Simulation summary

* molybdenum ditelluride (MoTe2), ultrathin sheet: HSE06@PBE calculated electronic band gap 1.64 eV
* germanium selenide (GeSe), ultrathin sheet, double layer, 180° relative rotation, Ge facing a hollow of the other layer: rev-vdW-DF2 calculated electronic band gap 1.12 eV